First-principles data

Co2AsTe2 in #194 was studied in r²SCAN+rVV10, where its total magnetic moment per atom equals 0.0 Bohr magnetons per atom.
Within r²SCAN+rVV10, EuMg2Al2N4 in #8 (remark: the magnetic order is undecided) is found to have a total magnetic moment per atom of 0.8 Bohr magnetons per atom.
Within r²SCAN, kilchoanite (Ca3Si2O7) is found to have a total magnetic moment per atom of 0.0 Bohr magnetons per atom.
Within r²SCAN, Y5Ta2O12 in #12 is found to have a total magnetic moment per atom of 0.0 Bohr magnetons per atom.
Ag8Cd16PtAl7O32 in #8 was studied in r²SCAN (remark: the magnetic order is undecided), where its total magnetic moment per atom equals 0.0 Bohr magnetons per atom.
DyAsTe in #62 was studied in HSE06+D3 (remark: 4f moments left out), where its total magnetic moment per atom equals 0.0 Bohr magnetons per atom.
Hf3SnC in #63 was studied in r²SCAN, where its total magnetic moment per atom equals 0.0 Bohr magnetons per atom.
Cs2ZnTe2 in #72 was studied in r²SCAN, where its total magnetic moment per atom equals 0.0 Bohr magnetons per atom.
Within r²SCAN, Gd2Al3 in #166 is found to have a total magnetic moment per atom of 0.0 Bohr magnetons per atom.
Within r²SCAN, Mn3Fe13 in #38 is found to have a total magnetic moment per atom of 2.3 Bohr magnetons per atom.
Zr2Te3 in #148 was studied in r²SCAN+rVV10, where its total magnetic moment per atom equals 0.0 Bohr magnetons per atom.
Mg2MnIr5B2 in #127 was studied in r²SCAN, where its total magnetic moment per atom equals 0.0 Bohr magnetons per atom.